Simulation summary

| formula | system | theory | remark | result |
|---|---|---|---|---|
| clean Ru(0001) | reaction Ru(dmbd)(CO)3 → Ru(dmbd)(CO)2* + CO* (Ru(dmbd)(CO)3 = tricarbonyl(2,3-dimethylbutadiene)ruthenium) at a full inhibitor layer of butanethiol (bound by BuSH → C4H9S* + ½ H2; 5.7 per nm²), less one molecule per cell,, 1.57 nm² cell, gas at 10 Pa | transition-state theory on r2SCAN+rVV10 | not checked against measurements; from a constrained structure, not a true saddle; the top may be a constrained point on the way into the layer; with estimated vibrations | lg(A/s⁻¹) for the forward reaction of the adsorbed reactant, T = 250 °C 11.7 |
| clean W(110) | reaction HfCp(NMe2)3 → Hf(C5H5)(NMe2)2* + NMe2* (HfCp(NMe2)3 = (cyclopentadienyl)tris(dimethylamido)hafnium) at a full inhibitor layer of butylphosphonic acid (bound by BuPO3H2 → PC4H10O3* + ½ H2; 5.4 per nm²), 1.48 nm² cell, gas at 10 Pa | transition-state theory on r2SCAN+rVV10 | not checked against measurements; a surface atom is drawn up, over an unknown barrier; from a constrained structure, not a true saddle; with estimated vibrations | lg(A/s⁻¹) for the forward reaction of the adsorbed reactant, T = 250 °C 8.2; lg(k/s⁻¹) for the reaction starting from the adsorbed state, 250 °C -89.3 |
| amorphous SiO2 with 4.1×10¹⁴ OH/cm² | reaction O-H* + Ru(PhEt)(Et-chd) → O-Ru(PhEt)(Et-chd·H)* (Ru(PhEt)(Et-chd) = (1-ethyl-1,4-cyclohexadiene)(ethylbenzene)ruthenium) at a full inhibitor layer of butylphosphonic acid (bound by BuPO3H2 + OH* → PC4H10O3* + H2O; 3.4 per nm²), 1.45 nm² cell, gas at 10 Pa | transition-state theory on r2SCAN+rVV10 | not checked against measurements; a structure isn't fully relaxed; from a constrained structure, not a true saddle; one patch of a glass that a learned potential made; the slab has a lower form; with estimated vibrations | lg(A/s⁻¹) for the forward reaction of the adsorbed reactant, T = 250 °C 13.0; lg(k/s⁻¹) for the reaction starting from the adsorbed state, 250 °C -49.7 |
| amorphous Si3N4 film surface with NH2 and NH site densities of 4.3 and 4.3 nm⁻², respectively | reaction Mo(CO)6 → Mo(CO)5* + CO at a full inhibitor layer of pivalic acid (bound by tBuCOOH + NH2* → C5H9O2* + NH3; 3.4 per nm²), less one molecule per cell,, 1.16 nm² cell, gas at 10 Pa | transition-state theory on r2SCAN+rVV10 | not checked against measurements; its edge-sharing tetrahedra may be unusually reactive; one patch of a glass that a learned potential made; the slab has a lower form; with estimated vibrations | lg(A/s⁻¹) for the forward reaction of the adsorbed reactant, T = 250 °C 12.2; lg(k/s⁻¹) for the reaction starting from the adsorbed state, 250 °C -4.4 |
| clean Mo(110) | reaction [C6H5N]H* + Ru(EtCp)2 → [C6H5N]Ru(EtCp)* + EtCpH (Ru(EtCp)2 = bis(ethylcyclopentadienyl)ruthenium) at a full inhibitor layer of aniline (bound by aniline → C6H6N* + ½ H2; 2.6 per nm²), 1.54 nm² cell, gas at 10 Pa | transition-state theory on r2SCAN+rVV10 | not checked against measurements; with estimated vibrations | lg(A/s⁻¹) for the forward reaction of the adsorbed reactant, T = 250 °C 12.9; lg(k/s⁻¹) for the reaction starting from the adsorbed state, 250 °C -19.7 |